Simulation summary

bare Rh(111) surface, C atom (in C8H13Pt; bonded to 3 H and Pt; C-Pt 2.05 Å) of the adsorbed product of the step Pt(MeCp)Me3 → Pt(MeCp)Me2* + Me*, coverage = 1.01/nm2 by PBEsol ΔSCF on r2SCAN+rVV10 geometries (remark: not checked against measurements; the product may have lower forms; a charge-transfer final state, so the main line may lie higher) → core-level C 1s binding-energy shift (relative to C bonded to 3 H and Pt in gaseous Pt(MeCp)Me3, after adding the adsorbate-free surface's work function) -0.67 eV